First-principles data

- SrCu [R-3m]: r2SCAN+rVV10 magnetic moment 0.00 μB/atom
- BiCd2O2(PO4) [Cmc2_1, orthorhombic]: DFT (r2SCAN) magnetic moment 0.00 μB/atom
- Y2Ni6In [I41/amd]: DFT (r2SCAN) magnetic moment 0.00 μB/atom
- Na2ThP2 [P-3m1, trigonal]: r2SCAN+rVV10 magnetic moment 0.00 μB/atom
- BaBiO2I [P4/nmm, tetragonal]: r2SCAN+rVV10 magnetic moment 0.00 μB/atom
- Sr2CaH6 [P-62m, hexagonal]: DFT (r2SCAN) magnetic moment 0.00 μB/atom
- cubic pyrochlore Ca2Ta2O7: DFT (r2SCAN) magnetic moment 0.00 μB/atom
- BaBeSi [P6_3/mmc, hexagonal]: r2SCAN+rVV10 magnetic moment 0.00 μB/atom
- Ti5Nb5Ge6 [Cm, monoclinic]: DFT (r2SCAN) magnetic moment 0.00 μB/atom
- BaGeSi3O9 [P6_3, hexagonal]: DFT (r2SCAN) magnetic moment 0.00 μB/atom
- Sr3Sc2Ge3O12 [Ia-3d, cubic]: DFT (r2SCAN) magnetic moment 0.00 μB/atom
- La2Th3N5 [I4/mmm, tetragonal]: r2SCAN+rVV10 magnetic moment 0.00 μB/atom
- ZrNbN2 [R-3m, rhombohedral]: DFT (r2SCAN) magnetic moment 0.00 μB/atom
- Th2GaAs [R-3m, rhombohedral]: DFT (r2SCAN) magnetic moment 0.00 μB/atom
- ZnAlSbI [P-3m1, trigonal]: r2SCAN+D4 magnetic moment 0.00 μB/atom
- CoP2 [Pa-3, cubic]: DFT (r2SCAN) magnetic moment 0.00 μB/atom